Task: estimate the DFT (r2SCAN) result for the (110) surface of cubic Ag3Ge2Si3P6 (space group I-43m, no. 217).
Answer: surface energy 1.02 J/m2

Q: What does DFT (r2SCAN) give for the (22-1) surface of monoclinic Li2GdSiO3N (space group Cm, no. 8) (remark: may be polar)?
A: The surface energy is 1.50 J/m2.

Task: estimate the DFT (r2SCAN) result for the (130) surface of orthorhombic intermetallic WMo (space group Cmmm, no. 65).
Answer: surface energy 3.57 J/m2

Q: What does DFT (r2SCAN) give for the (110) surface of orthorhombic lithium ditellurite (space group Pbcn, no. 60)?
A: The surface energy is 0.19 J/m2.

Task: estimate the r2SCAN+rVV10 result for the (130) surface of orthorhombic actinium copper arsenide (AcCuAs2) (space group Imm2, no. 44).
Answer: surface energy 1.10 J/m2

Task: estimate the DFT (r2SCAN) result for the (21-30) surface of hexagonal lutetium yttrium molybdenum antimonide (Lu3Y3MoSb2) (space group P-62m, no. 189).
Answer: surface energy 1.05 J/m2

Task: estimate the DFT (r2SCAN) result for the (231) surface of TaNb11Si11B (space group Imm2).
Answer: surface energy 1.50 J/m2

Q: What does DFT (r2SCAN) give for the (103) surface of tetragonal intermetallic NiCu2Zn2 (space group I4/mmm, no. 139) (non-spin-polarized)?
A: The surface energy is 1.56 J/m2.

Q: What does r2SCAN+rVV10 give for the (141) surface of orthorhombic intermetallic AgBi3 (space group Imm2, no. 44)?
A: The surface energy is 0.48 J/m2.

Q: What does DFT (r2SCAN) give for the (20-21) surface of trigonal Ge3Si (space group P3m1, no. 156) (remark: may be polar)?
A: The surface energy is 1.15 J/m2.

Task: estimate the r2SCAN+rVV10 result for the (0001) surface of hexagonal potassium niobium telluride (KNbTe2) (space group P63/mmc, no. 194) (remark: may be polar).
Answer: surface energy 0.89 J/m2

Q: What does DFT (r2SCAN) give for the (010) surface of orthorhombic intermetallic PtAl3 (space group Cmcm, no. 63)?
A: The surface energy is 1.20 J/m2.

Task: estimate the DFT (r2SCAN) result for the (201) surface of orthorhombic scandium nickel silicide (ScNi4Si) (space group Cmmm, no. 65) (non-spin-polarized).
Answer: surface energy 2.17 J/m2

Task: estimate the DFT (r2SCAN) result for the (010) surface of Zn3CrN4 (space group Pmn21) (no spin).
Answer: surface energy 1.04 J/m2

Task: estimate the r2SCAN+rVV10 result for the (110) surface of tetragonal lithium bismuth magnesium oxide (LiBiMgO4) (space group P4122, no. 91).
Answer: surface energy 1.15 J/m2

Q: What does r2SCAN+U+rVV10 give for the (110) surface of CuReO4 (space group I41/a)?
A: The surface energy is 0.31 J/m2.